Calculated properties

An N atom (in C6H18N3Sn; bonded to 2 C and Sn) of reacted Sn(NMe2)4 (split into C6H18N3Sn (on Ta) and C2H6N (on Ta)) on clean (100) facet of the cubic polymorph of TaN (distorted structure) (coverage 0.65 per nm²) was studied in r²SCAN ΔSCF on r²SCAN+rVV10 geometries (remark: its lab check passed, but had no case like this; the thin slab distorts; the surface is metastable, as it has a lower form; the slab is probably too thin, so it may be 0.4 eV off; other products may be lower), where its initial-state contribution to the substrate-referenced nitrogen 1s binding-energy shift equals -1.18 eV.

An N atom (bonded to 2 C and Ta) of intact adsorbed Ta(NtBu)(NEt2)3 on clean C54-TiSi2(001) slab (coverage 0.64 per nm²) was studied in r²SCAN ΔSCF on r²SCAN+rVV10 geometries (remark: not checked against measurements; the thin slab distorts; the surface is metastable, as it has a lower form; partly dissociated, with a bond stretched by over 18%; at best metastable, as a reacted form is lower; a bond of the surface opens), where its initial-state part of the N 1s shift (relative to N bonded to 2 C and Ta in gaseous Ta(NtBu)(NEt2)3, after adding the adsorbate-free surface's work function) equals 0.88 eV.

Within r²SCAN ΔSCF on r²SCAN+rVV10 geometries, an N atom (in C7H11HfN; bonded to 2 C and Hf; accepting 2 H bonds from O) of the adsorbed product of the step O-H* + O-Hf(C5H5)(NMe2)2* → (O)2Hf(C5H5)(NMe2)* + HNMe2 (earlier: HfCp(NMe2)3 binds at O-H and loses NMe2 as HNMe2) on hydroxyl-covered hexagonal La2O3(0001) bearing 10.0 OH groups per square nanometer (coverage 0.83 per nm²) (remark: not checked against measurements; one of several forms of this termination; the surface is metastable, as it has a lower form; the product may have lower forms) is found to have an initial state contribution to the N 1s XPS shift relative to N bonded to 2 C and Hf in HfCp(NMe2)3 vapour, mean of 3 such atoms of -0.14 eV.

An N atom (in FN; bonded to F, and to Si and Ge of the surface) of reacted NF3 (split into FN (on Ge and Si), F (on Si) and F (on Ge)) on (100)-oriented Si0.5Ge0.5 with a bare surface (tilted dimers, p(2×2) superstructure) (coverage 0.82 per nm²) was studied in r²SCAN ΔSCF on r²SCAN+rVV10 geometries (remark: not checked against measurements; one random arrangement of the alloy; other products may be lower), where its initial-state part of BE(N 1s) − BE(1s of N bonded to 3 F in NF3 gas) equals -6.07 eV.